K3SI (R3)
functional: r2SCAN+D4
frequency of the lowest Γ-point optical mode (negative values denote imaginary frequencies): 34.06 1/cm
average electronic part of the relative permittivity: 2.708
isotropically averaged refractive index n(λ → ∞): 1.645

gallium(III) nitride (GaN)
functional: GGA-PBE
frequency of the lowest Γ-point optical mode (negative values denote imaginary frequencies): 136.4 1/cm
average electronic part of the relative permittivity: 6.033
isotropically averaged refractive index n(λ → ∞): 2.456
experiment: electronic permittivity 5.5, refractive index 2.4 (wurtzite, at 555 nm, 300 K)

4H-Ge (P63/mmc), +2.25% biaxial strain in the (0001) plane
functional: LDA
frequency of the lowest Γ-point optical mode (negative values denote imaginary frequencies): 50.20 1/cm

Ca2TiGeP4 (I-4)
functional: PET-OMAD-S (machine-learned potential)
frequency of the lowest Γ-point optical mode (negative values denote imaginary frequencies): 71.87 1/cm

PTO (PbTiO3) (R3m), with the lattice vectors of BaTiO3
functional: GGA-PBE
frequency of the lowest Γ-point optical mode (negative values denote imaginary frequencies): 56.21 1/cm
average electronic part of the relative permittivity: 6.878
isotropically averaged refractive index n(λ → ∞): 2.623
refractive index difference ne − no: -0.264
experiment: unstrained PbTiO3 (P4mm): electronic permittivity 6.25; unstrained PbTiO3 (tetragonal, P4mm): refractive index 2.75 (at 589 nm)

SnGeTe2 (R-3m)
functional: LDA
frequency of the lowest Γ-point optical mode (negative values denote imaginary frequencies): -45.55 1/cm

InGaS2, sheet, on the lattice of InGaSe2
functional: GGA-PBEsol
frequency of the lowest Γ-point optical mode (negative values denote imaginary frequencies): 54.21 1/cm

NaAlSi (P4/nmm), +1.5% [001] uniaxial strain, lateral dimensions fixed
functional: PET-MAD-S 1.6 (machine-learned potential)
frequency of the lowest Γ-point optical mode (negative values denote imaginary frequencies): 126.8 1/cm